Calculated properties

1. La2FeAlO6 [R-3]: r2SCAN+U volume 11.6 Å³ per atom
2. LaBiGa2O6 [Cmc2_1]: r2SCAN electronic permittivity by r2SCAN 4.80
3. CsAsSeS5 [Pmn2_1]: r2SCAN+rVV10 energy above competing phases 41 meV/atom
4. La2Po3 [R-3m]: r2SCAN bulk modulus 16 GPa
5. LiTl8YCu6F24 [Pm-3]: PBEsol largest atomic moment 0.72 μB, magnetisation 0.12 T, lead of parallel spins over the best other order 2 meV per magnetic atom
6. Nb5WOs2 [R-3m]: r2SCAN volume 16.5 Å³ per atom
7. CsRbZn8Sb2Te6O32 [P2]: HSE06 calculated least direct gap 2.78 eV
8. CdGa2SiP4 (110) surface [Pmn2_1]: r2SCAN+rVV10 ionization energy 5.51 eV